First-principles data

Li7Mg2 (P-3m1), spin-orbit: if heavy | DFT-r2SCAN | ρ(300 K) for 8 nm × 8 nm wire (r2SCAN, SOC-corrected where applicable) 24.8 μΩ·cm
rhombohedral Zn₃InAlO₆ (R3m, No. 160) | DFT-r2SCAN | crystal density 5.73 g/cm³ | ΔE vs. competing phases 33 meV/atom | atomisation energy per atom 4.55 eV per atom
tetragonal SmAuGa₃ (I4mm, No. 107) | DFT-r2SCAN | formation enthalpy -0.66 eV per atom
RbCu2TaTe4 (Ama2) | r2SCAN+rVV10 (remark: without LO-TO splitting) | highest-frequency Γ mode without LO–TO splitting 231 1/cm